Computed values

Calculations on a Ge-on-Ni substitution in delta-Al₃Ni₂ (1 of 12 replaced) with DFT (r2SCAN) yield an energy of substitution of 2.05 eV.

With HISS, we obtain for a Ge-on-Si substitution (10-fold site) in orthorhombic Y₅Si₃ (yttrium silicide) in Fmmm, #69 (1 of 12 replaced) a near-Fermi-level density of states (DOS, window half-width ≈ 0.4 eV) of 0.712 states/eV per atom.

Calculations on a neutral Mg-on-Cd antisite defect in orthorhombic ordered Mg₀.₅Cd₀.₅Te in Pmn2₁, #31 (32 atoms per supercell) with DFT (r2SCAN) yield an average outward movement of the atoms coordinating the defect site of -0.038 Å and a largest displacement of a host atom of 0.043 Å.

Calculations on cubic intermetallic LiNbFeSn(110) in F4̄3m, #216 (thickness t = 4.3 Å) with r²SCAN+rVV10 (remark: doubtful) yield a magnetic moment per atom of 0.54 μB per atom.

Calculations on tetragonal intermetallic Rh₄Pt(110) in I4/m, #87 (thickness t = 8.5 Å) with hybrid DFT (HSE06) yield an electron work function of 4.66 eV.

Calculations on a Hf-on-Zr substitution (8-fold site) in hexagonal intermetallic Zr₅Pb₃ in P6₃/mcm, #193 (1 of 20 replaced) with SG4 yield a near-Fermi-level density of states (DOS, window half-width ≈ 0.4 eV) of 0.726 states/eV per atom.

Calculations on a neutral Zr-on-Pt antisite defect (next to 3 Se and 3 Te) in trigonal Pt₂Se₄Te₂Zr in P3m1, #156 (36-atom supercell, elemental reference states) with rVV10 yield a defect formation energy of -1.31 eV.

Calculations on tetragonal intermetallic Nb₂Sn in I4/mmm, #139 with DFT-PBEsol (remark: without LO-TO splitting) yield a top zone-centre optical mode of 214 cm^-1.